Calculated properties

* SrTiO3(100) [Pm-3m]/BaS(100) [Fm-3m] interface: r²SCAN+rVV10 with HSE06 band edges valence band lineup (SrTiO3 measured from BaS) -1.46 eV, conduction band lineup (SrTiO3 measured from BaS) -1.18 eV
* RuAl(110) on a MgO(001) (rock salt type) substrate: r²SCAN+rVV10 with HSE06 band edges Schottky barrier Φ_n 3.31 eV
* In0.875Ga0.125As0.75P0.25/In0.3125Al0.6875As0.9375P0.0625, (001) orientation, at the in-plane lattice constant of In0.25Al0.75As: HSE06 + spin-orbit coupling conduction band lineup (In0.3125Al0.6875As0.9375P0.0625 measured from In0.875Ga0.125As0.75P0.25) 0.888 eV, valence band lineup (In0.875Ga0.125As0.75P0.25 measured from In0.3125Al0.6875As0.9375P0.0625) 0.417 eV, calculated bandgap of In0.875Ga0.125As0.75P0.25 0.622 eV, calculated bandgap of In0.3125Al0.6875As0.9375P0.0625 1.93 eV
* Fd-3m MgAl2O4(110) on F-43m BAs(110): r²SCAN+rVV10 work of separation W_sep 1.58 J/m^2, shortest interfacial contact distance 1.43 angstrom, interface dipole -1.66 eV
* Ge/Al0.75Ga0.25As0.375P0.625, (110) orientation, at the in-plane lattice constant of GaAs: HSE06 + spin-orbit coupling valence band lineup (Ge measured from Al0.75Ga0.25As0.375P0.625) 1.28 eV, calculated bandgap of Ge 0.711 eV, calculated bandgap of Al0.75Ga0.25As0.375P0.625 1.98 eV
* NaF(100) [Fm-3m]/TmNiSb(110) [F-43m] interface, lattice match 2: r²SCAN+rVV10 with HSE06 band edges (remark: 4f levels left out) valence band lineup (NaF measured from TmNiSb) -6.97 eV, conduction band lineup (NaF measured from TmNiSb) 1.48 eV
* P63mc BeO(10-10) on I4/mmm BaO2(001): r²SCAN+rVV10 work of separation W_sep 0.531 J/m^2, shortest interfacial contact distance 1.65 angstrom, interface dipole 1.02 eV
* K solute in Ag at 750 K: r2SCAN GB segregation free energy -0.771 eV, lowest site segregation energy ΔE_seg -0.980 eV, volume misfit of the solute atom 15.1 Å^3
* TaOI2 in bilayer form: r²SCAN+rVV10 (remark: this method failed a lab check: normal stiffness) normal stiffness 39.5 GPa/nm
* Im-3m W(110) on I41/amd ScPO4(110): r²SCAN+rVV10 with HSE06 band edges (remark: this method failed a lab check: a barrier's change between two metals on one substrate) Schottky barrier Φ_n 1.86 eV, Schottky barrier Φ_p 4.85 eV
* In0.1875Ga0.8125Sb/Al0.875Ga0.125As0.0625Sb0.9375 on GaSb(001): HSE06 + spin-orbit coupling conduction band lineup (Al0.875Ga0.125As0.0625Sb0.9375 measured from In0.1875Ga0.8125Sb) 0.527 eV, valence band lineup (In0.1875Ga0.8125Sb measured from Al0.875Ga0.125As0.0625Sb0.9375) 0.491 eV, calculated bandgap of In0.1875Ga0.8125Sb 0.425 eV, calculated bandgap of Al0.875Ga0.125As0.0625Sb0.9375 1.44 eV
* Fe(110) on an AlF3(01−12) (rhombohedral trifluoride type) substrate: r²SCAN+rVV10 interfacial distance 1.82 angstrom